compound & system & functional & remark & energy relative to the polar phase [meV per 8-atom cell] \\
\hline
single TiOBr$_{2}$ sheet adopting the NbOI$_{2}$ crystal structure & in a form with the cell's two metals shifted opposite ways, on its own relaxed lattice & r²SCAN & not checked against measurements & 2.24 \\